DFT results

ZnIn5Ga4 [C2/m]; r2SCAN (remark: elastically unstable); density 6.88 g/cm³
Cs3MnZr7Cl20 [R-3c]; r²SCAN+rVV10; bulk modulus 22 GPa
BaCoPuSe3 [Cmcm]; r²SCAN+rVV10; sizes of spin moments (with spin-orbit coupling, Co) 1.90 μB; sizes of spin moments (with spin-orbit coupling, Pu) 4.64 μB; net spin moment (with spin-orbit coupling) 2.86 μB per formula unit
ordered Zr0.75Ti0.25Zn [P4/mmm]; r2SCAN; resistivity times mean free path along worst axis 81.0 ×10⁻¹⁶ Ω m²
HgInUCl6 [P-31c]; r²SCAN+rVV10; field gradient Vzz (In) 1.77 ×10²¹ V/m²; field gradient's asymmetry (In) 0.00; quadrupole coupling size (In) 33.0 MHz; highest NQR line (In) 5.51 MHz; field gradient Vzz (Cl) 4.04 ×10²¹ V/m²; field gradient's asymmetry (Cl) 0.79
SrPt6P2 [Pa-3]; r2SCAN; plasma frequency 1.89 eV; rms Fermi velocity 2.51 ×10⁵ m/s; resistivity times mean free path 36.8 ×10⁻¹⁶ Ω m²
Ba2BN2Cl [I4132]; r2SCAN; electrons per atom (filled shells, Ba 5p) 6.0; band centre from the valence band top (filled shells, Ba 5p) -11.86 eV; electrons per atom (filled shells, B 2p) 1.6; band centre from the valence band top (filled shells, B 2p) -2.71 eV; electrons per atom (filled shells, N 2p) 4.5; band centre from the valence band top (filled shells, N 2p) -1.93 eV
SrFe2IrO6(O2) [P-1]; r²SCAN+U; formation energy -1.43 eV/atom
Sr4MgAg [P21/m]; r2SCAN; electrons per atom (filled shells, Ag 4d) 9.9; band centre from the Fermi level (filled shells, Ag 4d) -4.97 eV
Mg2Pd8Se [Immm]; r2SCAN; interband ε2 (3 eV) 11; interband ε2 (5 eV) 5.5
RhPtAl [I4mm]; r2SCAN; absorption of a small sphere in water (400 to 700 nm) 19 μm²/μm³; absorption of a small sphere in water (700 to 1350 nm) 5.1 μm²/μm³
ScMgZnSn [Pmmm]; r2SCAN; electrons per atom (filled shells, Sc 3d) 2.3; band centre from the Fermi level (filled shells, Sc 3d) -1.79 eV; electrons per atom (filled shells, Zn 3d) 10; band centre from the Fermi level (filled shells, Zn 3d) -7.52 eV; electrons per atom (filled shells, Sn 5s) 1.6; band centre from the Fermi level (filled shells, Sn 5s) -7.95 eV
Li2AgCrF8 [Cmmm]; r²SCAN+U; electron mass (along a) 16 m_e; electron mass (along b) 17 m_e
Ca2TiIr4Ge3 [P-4m2]; r2SCAN; unscreened plasma energy of free electrons 3.09 eV; least unscreened plasma energy over polarisations 1.70 eV; lowest plasmon 15.91 eV; sunlight absorbed by an opaque piece 49 %; daylight through a 10 nm film 31 %; width of hyperbolic range 0.00 eV
SnBSe3 [P1]; r²SCAN+rVV10; electron density of states mass 1.7 m_e; effective density of conduction states at 300 K 5.7e+19 per cm³; distance to the next conduction band 1.11 eV; hole mass 0.61 m_e; hole density of states mass 1.4 m_e; effective density of valence states at 300 K 4.1e+19 per cm³
C8H5ClN2O [P21/c]; r²SCAN+rVV10 shifted to the HSE06 gap; refractive index at 589 nm (at 8° from a) 1.88; refractive index at 589 nm (along b) 2.11; refractive index at 589 nm (nearly perpendicular to the ab plane) 2.19